DFT results

| Compound | Space group | Functional | Result |
|---|---|---|---|
| La6Ge3I5 | C2/m, monoclinic | r2SCAN+rVV10 | avg. Bader charge (La) 1.57 e; avg. Bader charge (Ge) -1.92 e; avg. Bader charge (I) -0.73 e |
| BaZr4S8 | R-3m, rhombohedral | r2SCAN+rVV10 | avg. Bader charge (Ba) 1.55 e; avg. Bader charge (Zr) 2.07 e; avg. Bader charge (S) -1.23 e |
| NiAl5 | I4/mcm, tetragonal | DFT (r2SCAN) | avg. Bader charge (Ni) -3.79 e; avg. Bader charge (Al) 0.76 e |
| Au2ZrGa | I4/mmm | DFT (r2SCAN) | avg. Bader charge (Au) -0.92 e; avg. Bader charge (Zr) 1.74 e; avg. Bader charge (Ga) 0.11 e |
| YZnSi | P6_3/mmc, hexagonal | DFT (r2SCAN) | avg. Bader charge (Y) 1.68 e; avg. Bader charge (Zn) -0.54 e; avg. Bader charge (Si) -1.14 e |
| C18H12Lu2O14 | P-1, triclinic | r2SCAN+rVV10 | avg. Bader charge (Lu) 2.32 e; avg. Bader charge (H) 0.27 e; avg. Bader charge (C) 0.56 e; avg. Bader charge (O) -1.28 e |
| Ra6Te5S | C2/m | r2SCAN+rVV10 | avg. Bader charge (Ra) 1.45 e; avg. Bader charge (Te) -1.44 e; avg. Bader charge (S) -1.52 e |
| InTaOBr2Cl2 | C2, monoclinic | r2SCAN+rVV10 | avg. Bader charge (In) 0.81 e; avg. Bader charge (Ta) 2.68 e; avg. Bader charge (O) -1.17 e; avg. Bader charge (Br) -0.55 e; avg. Bader charge (Cl) -0.61 e |